GGA-PBEsol run on TiCo2Sn (P4/mmm), (001) plane strained biaxially by +1%, remaining dimensions unchanged (remark: without LO-TO splitting) finished: maximum zone-center phonon frequency (no LO-TO splitting) = 269 cm⁻¹
r²SCAN run on Rh5InAl4 (P4/mmm) finished: unit-cell parameter a = 2.972 Å, unit cell dimension c = 15.71 Å, calculated density = 8.824 g cm⁻³, mean distance to the closest neighbouring atom = 2.583 Å